First-principles data

Formula & Space group & Theory & Lowest zone-center optical phonon frequency (negative if imaginary) [cm⁻¹] \\
\hline
Co2MgPd3 & P-3m1 & DFT (r2SCAN) & 74.25 \\
Ga3AlP3Sb & Cm & hybrid DFT (HSE06) & 63.77 \\